Simulation summary

r2SCAN+rVV10 run on Y6AuTe3S2 (C2/m) finished: formation energy from the elements = -1.72 eV atom⁻¹
r2SCAN meta-GGA run on cubic Rh4Tb3Ge13 (Pm-3n) finished: formation energy from the elements = -0.53 eV atom⁻¹
r2SCAN meta-GGA run on tetragonal Ga7RhLa2 (P-4m2) finished: formation energy from the elements = -0.66 eV atom⁻¹
r2SCAN+rVV10 run on monoclinic Mg2TlLiCl6 (C2/c) finished: formation energy from the elements = -1.91 eV atom⁻¹
r2SCAN meta-GGA run on AuHf4S8 (F-43m) finished: formation energy from the elements = -1.57 eV atom⁻¹
r2SCAN+U run on monoclinic MoCdLi2F8 (C2/m) finished: formation energy from the elements = -2.80 eV atom⁻¹
r2SCAN meta-GGA run on monoclinic Sc2Ba2O5 (C2/c) finished: formation energy from the elements = -3.30 eV atom⁻¹
r2SCAN meta-GGA run on triclinic Au2Ir2Mg7 (P-1) finished: formation energy from the elements = -0.39 eV atom⁻¹
r2SCAN meta-GGA run on hexagonal PdZr6As2 (P-62m) finished: formation energy from the elements = -0.83 eV atom⁻¹
r2SCAN meta-GGA run on cubic IrTiSr2O6 (Fm-3m) finished: formation energy from the elements = -2.66 eV atom⁻¹
r2SCAN meta-GGA run on orthorhombic CeRb2F6 (Immm) finished: formation energy from the elements = -3.63 eV atom⁻¹
r2SCAN+rVV10 run on orthorhombic Cs2PoSe (Pnma) finished: formation energy from the elements = -1.11 eV atom⁻¹